3-layer WS2 slab with the stacking sequence AbA-BaB-AbA, sites labeled bottom to top, uppercase for anions and lowercase for cations / rev-vdW-DF2 (remark: not checked against measurements) / ⟨φ⟩_2 − ⟨φ⟩_1 (layer averages of the electrostatic potential at the atoms, numbered from the lowest layer): 8.0 mV / ⟨φ⟩_3 − ⟨φ⟩_2 (layer averages of the electrostatic potential at the atoms, numbered from the lowest layer): -8.0 mV
surface-fluorinated bixbyite Y2O3(111) (F coverage: 3.1 atoms/nm²), reaction Y(CH3)* + 2 F* → Y vacancy + YF2(CH3)(g) at a top Y atom (originally bonded to 3 O and 3 F), simulation cell with a 1.94 nm² cross-section parallel to the surface / RPBE//r²SCAN+rVV10 (remark: not checked against measurements) / ΔE_des of the etch product: 5.65 eV